{"formula": "otherwise clean (110)-oriented GaAs surface", "case": "reaction H* + H* → H2(g) (recombinative desorption) at two top atoms that face each other across a trough (Ga-H and As-H), 1.35 nm² cell", "xc": "r2SCAN+rVV10", "q_Bader of the reacting Ga atom at the TS [e]": 0.78, "q_Bader of the reacting As atom at the TS [e]": -0.55}